HSE run on monoclinic In₂Al₄N₃P₃ (space group Cm) finished: largest normal-mode wavenumber at the simulation cell's Brillouin-zone center = 732.2 1/cm
SevenNet-0 (machine-learned potential) run on WNi4 (space group I4/m) finished: largest normal-mode wavenumber at the simulation cell's Brillouin-zone center = 241.4 1/cm
PET-OMat-S (machine-learned potential) run on tetragonal V₂Ir₃In (space group P4/mmm) finished: largest normal-mode wavenumber at the simulation cell's Brillouin-zone center = 292.9 1/cm
HSE run on c-boron nitride finished: largest normal-mode wavenumber at the simulation cell's Brillouin-zone center = 1185 1/cm